Simulation summary

Task: estimate the PW91 result for calcium manganese silicide (CaMnSi) (space group P4/nmm, No. 129) (+1.5% uniaxial strain along [001]).
Answer: calculated band gap 0.00 eV

Q: What does WC give for La2PN (space group P4/mmm, No. 123) (on the lattice of Y2PN)?
A: The calculated band gap is 0.00 eV.

Task: estimate the DFT-LDA result for titanium tin oxide (Ti2SnO6) (space group C222, No. 21).
Answer: calculated band gap 3.47 eV

Q: What does GGA-PBE give for niobium aluminum nitride (NbAlN2) (space group P-3m1, No. 164) (+1.2% biaxial strain in the (0001) plane)?
A: The calculated band gap is 0.00 eV.

Q: What does r²SCAN give for Nb5SiC6 (space group P31m, No. 157)?
A: The calculated band gap is 0.00 eV.

Q: What does DFT-LDA give for lead zinc selenide (PbZn4Se5) (space group R3m, No. 160)?
A: The calculated band gap is 0.57 eV.

Task: estimate the GGA-PBEsol result for sodium lithium copper selenide (NaLiCu2Se2) (space group Immm, No. 71) (+2% biaxial strain in the (001) plane).
Answer: calculated band gap 0.86 eV

Q: What does GW (G0W0@LDA) give for KI (space group Fm-3m) (at 4.5 GPa)?
A: The calculated band gap is 6.44 eV.
When KI (B1 (NaCl-type), Fm-3m) at ambient pressure is measured, the band gap is 6.2 eV.

Q: What does HSEsol give for Na4SbTaAs4 (space group I222, No. 23)?
A: The calculated band gap is 1.71 eV.

Q: What does DFT-LDA give for γ-Si3N4 (space group Fd-3m) (-0.8% biaxial strain in the (001) plane)?
A: The calculated band gap is 3.25 eV.
In experiments on unstrained Si3N4 (γ, spinel, Fd-3m), the band gap is 5.05 eV.

Task: estimate the LDA (VWN) result for orthorhombic SiSe2 (space group Ibam).
Answer: calculated band gap 1.55 eV
In experiments on SiSe2 (phase not stated), the band gap is 2.4 eV.

Task: estimate the PBE0@PBE result for cadmium zinc sulfide (CdZnS2) (space group P-4m2, No. 115).
Answer: calculated band gap 3.26 eV